Calculated properties

Zn_Al in YPt₂Al₃ [P-3m1, #164] (1 of 27 replaced) was studied in PBEsol, where its density of states within about 0.4 eV of the Fermi level equals 0.384 states/eV per atom.

Within HISS, Pb_Al (site 4 of 4) in ScHf₂Al₉ [P4/mmm, #123] (1 of 36 replaced) is found to have a density of states within about 0.4 eV of the Fermi level of 0.320 states/eV per atom.